[DFT-HSE06] normal spinel MgAl2O4, Si_{i} defect (remark: a lower state may be missing; the host's gap may be too narrow; this method missed its lab check): trap level Et − Ev (2+/0) = 5.35 eV, trap depth Ec − Et (2+/0) = 1.84 eV, trap level Et − Ev (0/-) = 5.94 eV, trap depth Ec − Et (0/-) = 1.24 eV, trap level Et − Ev (-/2-) = 6.27 eV, trap depth Ec − Et (-/2-) = 0.92 eV
[r²SCAN+rVV10 on r²SCAN geometries] Y atom inserted into amorphous Si2N2O, average of the lowest-energy sites of the cells (remark: not checked against measurements; a learned potential made the glass; the guest binds to a flaw of the glass in some cells; a charge between them is left out, as it didn't stay on the guest): trap level Et − Ev (3+/+) = 0.46 eV
[r²SCAN+rVV10 on r²SCAN geometries] an extra In atom in hydrogenated amorphous silicon carbonitride (SiCN:H) with 21% H, mean over cells' lowest sites (remark: not checked against measurements; the glass is a bond-switching model; the guest binds to a flaw of the glass in some cells): trap level Et − Ev (3+/+) = 0.18 eV
[DFT-r2SCAN] interstitial O in amorphous Ga-Zn-O with an Ga/Zn atomic ratio of 1/2, site-averaged (remark: a learned potential made the glass; not checked against measurements, and a related check on crystals missed): trap level Et − Ev (0/2-) = 0.43 eV